At the AM05 level, the (11-20) surface of MgCuP in P63mc (11.8 Å film) (remark: doubtful: the cells may differ in a second way, such as a distortion that only some of them made, so their differences needn't come from the stated change) shows a theoretical lowest direct band-gap energy E_dir of 0.706 eV.

According to r2SCAN+SOC, the H(i)⁰ defect in In4AlP2Sb3 in No. 1 (30-atom supercell, elemental reference states) (remark: doubtful: it includes the strain energy of another functional's geometry) has an E_form of 1.01 eV.

According to v2-sregTM, the Sb(Ge) defect (9-fold site) in WCoGe in No. 157 (1 of 9 replaced) has a DOS near EF (about ±0.4 eV) of 0.833 states/eV per atom, a spin polarisation in the vicinity of the Fermi level of -23.22 %, a net spin magnetisation per cell of 10.21 μB and a largest atomic spin magnetic moment of 0.928 μB.

At the MACE-MPA-0 (machine-learned potential) level, Mg3Ir2CdSi2 in Cm shows a volume of 16.9 Å³/atom.